First-principles data

crystal, symmetry, theory, bulk modulus [GPa], expt.
AuFeSi₂, Pmn2₁, PET-OMat-S (machine-learned potential), 144, -
AlGaInN₃, Cc, PET-OMAD-S (machine-learned potential), 168, -
Ge3Hf3N8, Cc, SevenNet-0 (machine-learned potential), 113, -
PbWS4, I41/a, DFT-PBEsol, 41, -
Pb2CGe, R3m, DFT-PBE, 47, -
Hf₂MgTi, Pmm2, SevenNet-0 (machine-learned potential), 87, -
akimotoite (MgSiO3), R-3, DFT (LDA), 215, "bulk modulus 212 GPa (ilmenite, 300 K)"
Mo₂NbTa, C2/m, PET-OMat-S (machine-learned potential), 216, -
Mn2AuSi, P4/mmm, PET-OMat-S (machine-learned potential), 119, -
stolzite (O₄PbW), -, DFT-PBEsol, 75, "bulk modulus 64 GPa (scheelite type, 298 K, K' fixed at 4)"
CCrTaTi, P3̄m1, PET-OMat-S (machine-learned potential), 200, -
CdMnTe₂, Cm, PET-OMat-S+D3(BJ) (machine-learned potential), 42, "Cd0.5Mn0.5Te (alloy, zincblende, F-43m): bulk modulus 40 GPa (ultrasonic)"